Mg$_2$Co$_4$AsP$_3$ (#38)
functional: GGA-PBEsol
longitudinal speed of sound in a polycrystal: 6.308 km/s
transverse speed of sound in a polycrystal: 3.151 km/s
elastic Debye temperature: 447.5 K

Ta$_3$NbW$_8$ (#8)
functional: GGA-PBEsol
longitudinal speed of sound in a polycrystal: 5.029 km/s
transverse speed of sound in a polycrystal: 2.683 km/s
elastic Debye temperature: 352.4 K

CdTaNbO$_6$ (#8)
functional: GGA-PBEsol
longitudinal speed of sound in a polycrystal: 5.160 km/s
transverse speed of sound in a polycrystal: 2.677 km/s
elastic Debye temperature: 376.5 K

VMnFeAl (#216)
functional: PET-OMat-S (machine-learned potential)
longitudinal speed of sound in a polycrystal: 7.013 km/s
transverse speed of sound in a polycrystal: 3.974 km/s
elastic Debye temperature: 575.8 K

Rh3Sn (Pm-3m)
functional: PET-OMAD-S (machine-learned potential)
longitudinal speed of sound in a polycrystal: 5.349 km/s
transverse speed of sound in a polycrystal: 2.767 km/s
elastic Debye temperature: 375.0 K

B2 RhAl (#221)
functional: MACE-MPA-0 (machine-learned potential)
longitudinal speed of sound in a polycrystal: 6.548 km/s
transverse speed of sound in a polycrystal: 3.606 km/s
elastic Debye temperature: 502.4 K

La$_6$In$_2$N (#225)
functional: PET-OMat-S (machine-learned potential)
longitudinal speed of sound in a polycrystal: 3.156 km/s
transverse speed of sound in a polycrystal: 1.719 km/s
elastic Debye temperature: 183.1 K

CoAg$_2$Cu (#160)
functional: GGA-PBEsol
longitudinal speed of sound in a polycrystal: 4.586 km/s
transverse speed of sound in a polycrystal: 2.199 km/s
elastic Debye temperature: 305.8 K

Y$_6$Al$_2$N (#225)
functional: PET-MAD-S 1.6 (machine-learned potential)
longitudinal speed of sound in a polycrystal: 5.149 km/s
transverse speed of sound in a polycrystal: 2.971 km/s
elastic Debye temperature: 337.3 K

Ti$_2$VO$_4$ (#43)
functional: r²SCAN
remark: doubtful
longitudinal speed of sound in a polycrystal: 7.902 km/s
transverse speed of sound in a polycrystal: 3.993 km/s
elastic Debye temperature: 614.5 K

K$_3$RbCdP$_2$ (#160)
functional: GGA-PBEsol
longitudinal speed of sound in a polycrystal: 3.367 km/s
transverse speed of sound in a polycrystal: 1.808 km/s
elastic Debye temperature: 181.7 K

Mn$_2$Fe$_2$Co (#69)
functional: r²SCAN
remark: doubtful: it relaxed to a cell whose proportions differ from the given one's by over 8%
longitudinal speed of sound in a polycrystal: 5.350 km/s
transverse speed of sound in a polycrystal: 2.684 km/s
elastic Debye temperature: 384.5 K

TiRuFeGe (F-43m)
functional: PET-OMat-S (machine-learned potential)
longitudinal speed of sound in a polycrystal: 6.458 km/s
transverse speed of sound in a polycrystal: 3.565 km/s
elastic Debye temperature: 500.6 K

Rh2As2TeSe (P21)
functional: GGA-PBEsol
longitudinal speed of sound in a polycrystal: 5.479 km/s
transverse speed of sound in a polycrystal: 3.135 km/s
elastic Debye temperature: 392.8 K

KI (#225)
functional: LDA
longitudinal speed of sound in a polycrystal: 2.725 km/s
transverse speed of sound in a polycrystal: 1.454 km/s
elastic Debye temperature: 141.9 K
experiment: longitudinal speed of sound = 2.54 km/s (rock salt, single crystal, 298 K, Hill average of single-crystal constants, ultrasonic pulse), transverse speed of sound = 1.387 km/s (rock salt, single crystal, 298 K, Hill average of single-crystal constants, ultrasonic pulse), Debye temperature = 132 K (limit as T approaches 0 K)

IrCo$_3$Ni (#8)
functional: GGA-PBEsol
longitudinal speed of sound in a polycrystal: 5.831 km/s
transverse speed of sound in a polycrystal: 3.210 km/s
elastic Debye temperature: 472.7 K

TaNbV$_{10}$ (#12)
functional: GGA-PBEsol
longitudinal speed of sound in a polycrystal: 5.579 km/s
transverse speed of sound in a polycrystal: 2.209 km/s
elastic Debye temperature: 310.9 K

MgLaZnIn (#216)
functional: GGA-PBEsol
longitudinal speed of sound in a polycrystal: 3.885 km/s
transverse speed of sound in a polycrystal: 2.098 km/s
elastic Debye temperature: 242.7 K

Sn$_{14}$SiC (#121)
functional: PET-OMat-S (machine-learned potential)
longitudinal speed of sound in a polycrystal: 3.578 km/s
transverse speed of sound in a polycrystal: 2.020 km/s
elastic Debye temperature: 209.8 K

NbV$_3$Cr$_2$Co$_2$ (#107)
functional: r²SCAN
remark: doubtful
longitudinal speed of sound in a polycrystal: 5.711 km/s
transverse speed of sound in a polycrystal: 2.861 km/s
elastic Debye temperature: 407.7 K

YScAgCu (#216)
functional: SevenNet-l3i5 (machine-learned potential)
longitudinal speed of sound in a polycrystal: 4.028 km/s
transverse speed of sound in a polycrystal: 1.867 km/s
elastic Debye temperature: 227.4 K

Sr$_4$Zn$_2$N$_2$AsP (#6)
functional: GGA-PBEsol
longitudinal speed of sound in a polycrystal: 4.712 km/s
transverse speed of sound in a polycrystal: 2.729 km/s
elastic Debye temperature: 323.5 K

Cm$_3$CdO$_4$ (#221)
functional: GGA-PBEsol
remark: not the ground state
longitudinal speed of sound in a polycrystal: 3.895 km/s
transverse speed of sound in a polycrystal: 1.927 km/s
elastic Debye temperature: 262.0 K

Cs3RbGd4Se8 (R-3m)
functional: r²SCAN
longitudinal speed of sound in a polycrystal: 3.491 km/s
transverse speed of sound in a polycrystal: 2.015 km/s
elastic Debye temperature: 207.8 K